1. H-terminated Si(111) (one H per surface Si atom), etch step (*Si)Ge(OH)3 + HCl(g) → *SiH + GeCl(OH)3(g) (HCl breaking the last Ge-Si back bond), A_cell = 1.15 nm²: transition-state theory on rev-vdW-DF2//r2SCAN+rVV10 (remark: r2SCAN+rVV10 missed its lab check on barriers) log10 of the rate of passage through the TS in s⁻¹ per free site from the gas-phase reactant at 1 Torr and 25 °C -18.0, log10 of the rate of passage through the TS in s⁻¹ per free site from the gas-phase reactant at 1 Torr and 250 °C -9.7, log10 of the rate of passage through the TS in s⁻¹ per free site from the gas-phase reactant at 1 Torr and 600 °C -5.1, log₁₀ of the surface reaction rate constant k (s⁻¹) from the adsorbed state at 25 °C -14.5, log₁₀ of the surface reaction rate constant k (s⁻¹) from the adsorbed state at 250 °C -3.2, log₁₀ of the surface reaction rate constant k (s⁻¹) from the adsorbed state at 600 °C 2.8
2. α-cristobalite SiO2(101) with 4.9 single silanols per nm², etch step (*O)2Si(OH)2 + H2O(g) → (*O)Si(OH)3 + *OH (H2O breaking the Si-O back bond, with a neighbouring group of the surface as the proton's relay; once the site has reacted with 1 H2O), 1.63 nm² cell: transition-state theory on r2SCAN+rVV10 (remark: this method missed its lab check on barriers; a higher saddle may lie on the way) log10 of the rate of passage through the TS in s⁻¹ per free site from the gas-phase reactant at 1 Torr and 250 °C -10.5, log10 of the rate of passage through the TS in s⁻¹ per free site from the gas-phase reactant at 1 Torr and 600 °C -5.9, log₁₀ of the surface reaction rate constant k (s⁻¹) from the adsorbed state at 25 °C -19.4, log₁₀ of the surface reaction rate constant k (s⁻¹) from the adsorbed state at 250 °C -6.2, log₁₀ of the surface reaction rate constant k (s⁻¹) from the adsorbed state at 600 °C 0.7